Computed values

Formula, Symmetry, Case, Functional, Volume [A^3/atom]
C3 Ge2 Pb5, "I-4m2, #119", at 3 GPa, PET-OMAD-S (machine-learned potential), 22